Calculated properties

transition-state theory on optB88-vdW//r2SCAN+rVV10 run on clean Ru(0001), tetrakis(tert-butoxo)hafnium adsorbed on a full inhibitor layer of bis(dimethylamino)dimethylsilane (bound by SiMe2(NMe2)2 → SiC6H17N2* + ½ H2; 1.9 per nm²), less one molecule per cell,, lateral cell area: 1.57 nm² (remark: not checked against measurements; with estimated vibrations) finished: molecular desorption activation energy from the local Arrhenius slope at 250 °C = 1.59 eV, base-10 logarithm of the rate constant for desorption of the intact molecule in s⁻¹ at 150 °C = 1.9, base-10 logarithm of the rate constant for desorption of the intact molecule in s⁻¹ at 250 °C = 5.5, base-10 logarithm of the rate constant for desorption of the intact molecule in s⁻¹ at 350 °C = 8.0
transition-state theory on ωB97M-V//r2SCAN+rVV10 run on OH- and NH-terminated β-Si3N4(0001) (6.0 OH/nm², 6.0 NH/nm²), (dimethylamino)trimethylsilane adsorbed, lateral cell area: 1.50 nm² (remark: not checked against measurements; the slab has a lower form) finished: molecular desorption activation energy from the local Arrhenius slope at 250 °C = 0.82 eV, base-10 logarithm of the rate constant for desorption of the intact molecule in s⁻¹ at 150 °C = 7.9, base-10 logarithm of the rate constant for desorption of the intact molecule in s⁻¹ at 250 °C = 9.8, base-10 logarithm of the rate constant for desorption of the intact molecule in s⁻¹ at 350 °C = 11.1, base-10 logarithm of the rate constant for desorption of the intact molecule in s⁻¹ at 450 °C = 11.9
transition-state theory on r2SCAN+rVV10 run on amorphous SiO2 with 4.1 OH per nm², carrying the product of O-H* + Ru(EtCp)(dmpd) → O-Ru(EtCp)* + Hdmpd, H2 adsorbed, lateral cell area: 1.45 nm² (remark: not checked against measurements; one patch of a glass that a learned potential made; the precursor's own reaction is doubtful; the slab has a lower form) finished: molecular desorption activation energy from the local Arrhenius slope at 250 °C = 0.33 eV, log10 of the prefactor of molecular desorption in s⁻¹ at 250 °C = 15.3, base-10 logarithm of the rate constant for desorption of the intact molecule in s⁻¹ at 150 °C = 11.4, base-10 logarithm of the rate constant for desorption of the intact molecule in s⁻¹ at 250 °C = 12.1, base-10 logarithm of the rate constant for desorption of the intact molecule in s⁻¹ at 350 °C = 12.6, base-10 logarithm of the rate constant for desorption of the intact molecule in s⁻¹ at 450 °C = 13.0
transition-state theory on HSE06-D3(BJ)//r2SCAN+rVV10 run on chlorinated (-111) face of monoclinic-phase HfO2 with 2.3 singly coordinated and 6.9 bridging Cl ligands per nm², bis(cyclopentadienyl)ruthenium adsorbed, lateral cell area: 1.31 nm² (remark: not checked against measurements; includes the strain of a crowded layer) finished: molecular desorption activation energy from the local Arrhenius slope at 250 °C = 0.50 eV, base-10 logarithm of the rate constant for desorption of the intact molecule in s⁻¹ at 150 °C = 10.0, base-10 logarithm of the rate constant for desorption of the intact molecule in s⁻¹ at 250 °C = 11.2, base-10 logarithm of the rate constant for desorption of the intact molecule in s⁻¹ at 350 °C = 12.0, base-10 logarithm of the rate constant for desorption of the intact molecule in s⁻¹ at 450 °C = 12.5
transition-state theory on optB88-vdW//r2SCAN+rVV10 run on clean Mo(110), MoO2Cl2 adsorbed on a full inhibitor layer of trimethoxy(propyl)silane (bound by Si(nPr)(OMe)3 → SiC5H13O2* + CH2O* + ½ H2; 2.0 per nm²), less one molecule per cell,, lateral cell area: 1.54 nm² (remark: not checked against measurements; with estimated vibrations) finished: molecular desorption activation energy from the local Arrhenius slope at 400 °C = 4.85 eV, base-10 logarithm of the rate constant for desorption of the intact molecule in s⁻¹ at 250 °C = -28.6, base-10 logarithm of the rate constant for desorption of the intact molecule in s⁻¹ at 400 °C = -18.2, base-10 logarithm of the rate constant for desorption of the intact molecule in s⁻¹ at 550 °C = -11.6
transition-state theory on r2SCAN+rVV10 run on bare (100) face of TiN, RuO4 adsorbed on a full inhibitor layer of CF3COOH (bound by CF3COOH → C2O2F3* + ½ H2; 5.6 per nm²), less one molecule per cell,, lateral cell area: 1.78 nm² (remark: not checked against measurements; with estimated vibrations) finished: molecular desorption activation energy from the local Arrhenius slope at 250 °C = 4.27 eV, log10 of the prefactor of molecular desorption in s⁻¹ at 250 °C = 17.8, base-10 logarithm of the rate constant for desorption of the intact molecule in s⁻¹ at 150 °C = -33.1, base-10 logarithm of the rate constant for desorption of the intact molecule in s⁻¹ at 250 °C = -23.3, base-10 logarithm of the rate constant for desorption of the intact molecule in s⁻¹ at 350 °C = -16.8
transition-state theory on optB88-vdW//r2SCAN+rVV10 run on clean W(110), MoO2Cl2 adsorbed on a full inhibitor layer of 3-hexyne (bound by hexyne → C6H9* + ½ H2; 3.4 per nm²), lateral cell area: 1.48 nm² (remark: not checked against measurements; with estimated vibrations) finished: molecular desorption activation energy from the local Arrhenius slope at 400 °C = 0.53 eV, base-10 logarithm of the rate constant for desorption of the intact molecule in s⁻¹ at 250 °C = 11.3, base-10 logarithm of the rate constant for desorption of the intact molecule in s⁻¹ at 400 °C = 12.5, base-10 logarithm of the rate constant for desorption of the intact molecule in s⁻¹ at 550 °C = 13.2
transition-state theory on HSE06-D3(BJ)//r2SCAN+rVV10 run on amorphous Al2O3 with 7.2 OH per 100 Å² of surface, bis(ethylcyclopentadienyl)ruthenium adsorbed on a full inhibitor layer of (dimethylamino)trimethylsilane (bound by SiMe3(NMe2) + H* → SiC3H9* + C2H7N; 2.7 per nm²), lateral cell area: 1.11 nm² (remark: not checked against measurements; one patch of a glass that a learned potential made; the slab has a lower form; with estimated vibrations) finished: molecular desorption activation energy from the local Arrhenius slope at 250 °C = 0.74 eV, base-10 logarithm of the rate constant for desorption of the intact molecule in s⁻¹ at 150 °C = 9.4, base-10 logarithm of the rate constant for desorption of the intact molecule in s⁻¹ at 250 °C = 11.1, base-10 logarithm of the rate constant for desorption of the intact molecule in s⁻¹ at 350 °C = 12.2
transition-state theory on optB88-vdW//r2SCAN+rVV10 run on clean Cu(111), tetraisopropoxohafnium adsorbed on a full inhibitor layer of aniline (bound by aniline → C6H6N* + ½ H2; 5.4 per nm²), less one molecule per cell,, lateral cell area: 1.48 nm² (remark: not checked against measurements; with estimated vibrations) finished: molecular desorption activation energy from the local Arrhenius slope at 250 °C = 1.09 eV, base-10 logarithm of the rate constant for desorption of the intact molecule in s⁻¹ at 150 °C = 6.9, base-10 logarithm of the rate constant for desorption of the intact molecule in s⁻¹ at 250 °C = 9.4, base-10 logarithm of the rate constant for desorption of the intact molecule in s⁻¹ at 350 °C = 11.1
transition-state theory on rev-vdW-DF2//r2SCAN+rVV10 run on amorphous Ta2O5 with 4.7 OH per 100 Å² of surface, tricarbonyl(trimethylenemethane)ruthenium adsorbed on a full inhibitor layer of butanethiol (bound by BuSH + OH* → C4H9S* + H2O; 3.1 per nm²), less one molecule per cell,, lateral cell area: 1.27 nm² (remark: not checked against measurements; one patch of a glass that a learned potential made; the slab has a lower form; with estimated vibrations) finished: molecular desorption activation energy from the local Arrhenius slope at 250 °C = 0.78 eV, base-10 logarithm of the rate constant for desorption of the intact molecule in s⁻¹ at 150 °C = 8.2, base-10 logarithm of the rate constant for desorption of the intact molecule in s⁻¹ at 250 °C = 10.0, base-10 logarithm of the rate constant for desorption of the intact molecule in s⁻¹ at 350 °C = 11.2